Calculated properties

1. monoclinic ZrO2 [P21/c], interstitial Mg, with the pure elements as reservoirs: rev-vdW-DF2 with HSE06 band edges (remark: a lower state may be missing; not checked against measurements) formation energy with Fermi level in mid gap -0.72 eV, most stable charge with Fermi level in mid gap 2 e
2. wurtzite CdS, Cr dopant on a Cd site (Cr(Cd)), chemical potentials referenced to the elemental phases: rev-vdW-DF2 with HSE06 band edges (remark: not checked against measurements) formation energy with Fermi level in mid gap 0.81 eV, most stable charge with Fermi level in mid gap 1 e
3. diamond cubic Si, Br on a lattice site (Br(Si)), chemical potentials referenced to the elemental phases: HSE06 (remark: not checked against measurements) formation energy with Fermi level in mid gap 3.09 eV, most stable charge with Fermi level in mid gap 1 e, formation energy with Fermi level at valence band top (charge +2) 2.27 eV, formation energy with Fermi level at valence band top (charge +1) 2.52 eV, formation energy with Fermi level at valence band top (charge 0) 3.44 eV
4. wurtzite GaN [P63mc], interstitial Ru, with the pure elements as reservoirs: r²SCAN with HSE06 band edges (remark: a lower state may be missing; not checked against measurements) formation energy with Fermi level in mid gap 6.58 eV, most stable charge with Fermi level in mid gap 2 e
5. 3R-MoS2 [R3m], interstitial Al, with the pure elements as reservoirs: r²SCAN+rVV10 with HSE06 band edges (remark: a lower state may be missing; not checked against measurements) formation energy with Fermi level in mid gap 1.25 eV, most stable charge with Fermi level in mid gap 1 e
6. diamond-cubic Ge, interstitial Au (Auᵢ), chemical potentials referenced to the elemental phases: r²SCAN with HSE06 band edges (remark: an unsure finite-size correction; a lower state may be missing; not checked against measurements) formation energy with Fermi level in mid gap 2.77 eV, most stable charge with Fermi level in mid gap 1 e
7. WO3 [P21/c], interstitial K, with the pure elements as reservoirs: rev-vdW-DF2 with HSE06 band edges (remark: a lower state may be missing; not checked against measurements) formation energy with Fermi level in mid gap -3.12 eV, most stable charge with Fermi level in mid gap 1 e
8. 2H-S₂W [No. 194], Ge dopant on a S site (Ge(S)), chemical potentials referenced to the elemental phases: HSE06 (remark: not checked against measurements) formation energy with Fermi level in mid gap 3.30 eV, most stable charge with Fermi level in mid gap -1 e, formation energy with Fermi level at valence band top (charge 0) 3.90 eV, formation energy with Fermi level at valence band top (charge -1) 4.10 eV, formation energy with Fermi level at valence band top (charge -2) 5.14 eV